Simulation summary

Compound & Symmetry & Case & Theory & Result \\
\hline
(010)-oriented Ag$_2$HgSiS$_3$Se surface & Cm & 3.9 Å slab & SCAN+rVV10 & calculated minimum direct energy gap 0.942 eV \\
La$_4$Ti$_2$N$_4$Te$_3$S & Amm2 & - & SevenNet-l3i5 (machine-learned potential) & E$_{form}$ -1.60 eV per atom \\